DFT results

We ran HSE06 on the Li_Ga–Hᵢ complex in wurtzite gallium mononitride (charge +1, spin 1, about Cs symmetry, nucleus: N with 4 Ga at 1.94 to 1.96 Å, 3.0 Å from the atom with the most spin, mean of 2 alike) and found that its a_iso(¹⁴N) is 1.75 MHz, its dipolar hyperfine coupling T of ¹⁴N (A∥ = A_iso + 2T) is 1.69 MHz, its CQ(¹⁴N) is 0.40 MHz, its nuclear quadrupole coupling asymmetry η is 0.19, its ∫(ρ↑ − ρ↓) dV over the atom's Voronoi cell is 0.060 electrons and its l = 0 projected spin population in the atom's PAW sphere is 0.002 electrons. When Mn_Zn in zincblende zinc monoselenide [No. 216] is calculated with r²SCAN, the no. of unpaired e⁻ (charge 0) is 5 and the μ_Mn in the PAW sphere at defect charge state q = 0 is 4.37 μ_B. When Co substituting for Al at the Σ7 (321)[-111] symmetric tilt grain boundary in CsCl-type RuAl (1.0 solute atoms per nm²) is calculated with PBEsol (remark: not checked against measurements), the segregation energy from the same sort of site in bulk RuAl (negative if bound) at the most stable site is -0.56 eV. When aqueous-phase Si–C scission by OH⁻ in the SiF₃-CH₂Si(OH)₃ cluster model of SiC or SiCO (3 further explicit waters, etchant at 1 mol/L, associative path) is calculated with ωB97M-V/SMD//B3LYP-D4 (remark: this method missed its lab check), the electronic energy of the pre-reaction complex with respect to the separated reactants is -89.9 kJ mol⁻¹, the electronic energy of the first transition state relative to the separated reactants (2 Si-O bonds form and H transfer) is -46.7 kJ/mol, the electronic energy of INT (adduct) relative to infinitely separated reactants is -112.3 kJ mol⁻¹, the E_elec(TS2, Si–C breaking and H transfer) − E_elec(separated reactants) is -3.3 kJ mol⁻¹ and the electronic energy of the product complex relative to the isolated reactants is -243.1 kJ mol⁻¹. When the reaction W-O + HBr → W-Br + H-O of one molecule with one W-O bond in WO₃ with an amorphous structure (at one 1.7 Å bond picked for a low transition state, with the attacked W bonded to 4 O, and the leaving O to 1 W) is calculated with r2SCAN+rVV10 (remark: a learned potential made the glass; other bonds change too; its cells are open ones, with large voids; the molecule splits at another bond first; the attacked bond doesn't fully break), the zero-point contribution to the energy of reaction (referenced to the isolated molecule and pristine glass) is 0.14 eV. When Hᵢ in ordered GeSe₀.₇₅S₀.₂₅ [No. 2] (an ordered alloy, with the pure elements as reservoirs) is calculated with rev-vdW-DF2 with HSE06 band edges (remark: a lower state may be missing; not checked against measurements), the formation energy for EF in the middle of the band gap is 0.85 eV and the defect charge state q (EF at midgap) is 1 e. When a 6-layer stack of BN in Ab Bc Ca Bc Ab Bc stacking (sites lettered from the bottom, anions in capitals) is calculated with LDA (remark: not checked against measurements), the out-of-plane distance between the interfacial atomic planes of layers 1 and 2 from the bottom is 3.228 Å, the out-of-plane distance between the interfacial atomic planes of layers 2 and 3 from the bottom is 3.232 Å, the out-of-plane distance between the interfacial atomic planes of layers 3 and 4 from the bottom is 3.232 Å, the out-of-plane distance between the interfacial atomic planes of layers 4 and 5 from the bottom is 3.229 Å and the out-of-plane distance between the interfacial atomic planes of layers 5 and 6 from the bottom is 3.224 Å. We ran PW6B95-D3(BJ)//ωB97X-D3(BJ) on the prereactive complex in the gas-phase abstraction reaction of HfI₄ with SiCl₃ forming HfI₃ and SiCl₃I (doublet) (remark: not checked against measurements; strong spin-orbit coupling is left out) and found that its ΔH_298 with respect to the isolated reactants is -47.6 kJ mol⁻¹. When Al-doped antipolar orthorhombic Pbca ZrO₂ with 12.5% Al on the cation sites and 3.12% charge-compensating O vacancies on the O sites (clamped to the polar phase's (001) plane at +2% biaxial strain, in its own lowest orientation, one quasi-random Zr28Al4O62 cell) is calculated with r2SCAN+rVV10, the average Bader charge per Al atom is 2.59 e, the average Bader charge per Zr atom is 2.68 e and the average Bader charge per O atom is -1.38 e. When an ordered monolayer of the alcohol C8H18O (R-OH → RO* + ½ H2, R = octyl) on (111) face of bare iridium (5.24 molecules per nm², 1 per cell) is calculated with rev-vdW-DF2 (remark: this kind of calculation missed its lab check; such changes were mostly too negative), the work function shift ΔΦ on coating is -1.36 eV. We ran PBEsol on the band of the bend of OH bonded to Si (mixed with the Si-O stretch of OH bonded to Si; motion of the slab's own bonds; one mode per cell) at the reacting site after the step Hf-O-H* + SiMe3(NMe2) → Hf-O-SiMe3* + HNMe2 (earlier: HfCl4 binds at O-H and loses Cl as HCl, then H2O replaces the grafted group's Cl with OH, releasing HCl (three times)) on hydroxylated α-cristobalite SiO₂(101) (single silanols, 4.9 OH/nm²) (1.6 nm² cell) (remark: not checked against measurements; another conformer than in r2SCAN+rVV10; a dipole slope is far from the other methods'; the product may have lower forms) and found that its IR intensity per cell with the field normal to the surface is 28 km/mol. When a Ga dangling bond (backed by two As and one O) with added SH near the interface of Al2O3 on cation-terminated In0.5Ga0.5As(001) (0.3 Å into the In0.5Ga0.5As from interface 2, the lower cation-terminated (001) face of In0.5Ga0.5As against Al2O3) is calculated with r²SCAN (remark: one site in one model; one charge is only metastable; a lower structure may be missing; the passivant also bonds to other atoms; the same calculation in HSE06 missed its lab check), the defect transition level (0/-1) above EV of In₀.₅Ga₀.₅As is 0.88 eV and the defect transition level (-1/-2) above EV of In₀.₅Ga₀.₅As is 1.10 eV.